a (010)-oriented monoclinic Pb2HgS2I2 surface (C2/m, No. 12) (6.6 Å slab) was studied in DFT-r2SCAN, where its calculated Eg equals 2.0 eV.
Within TM, a (001)-oriented orthorhombic ScTi3 surface (Cmcm, No. 63) (4.7 Å slab) (remark: doubtful: it includes the strain energy of another functional's geometry) is found to have a surface formation energy of 1.9 J/m^2.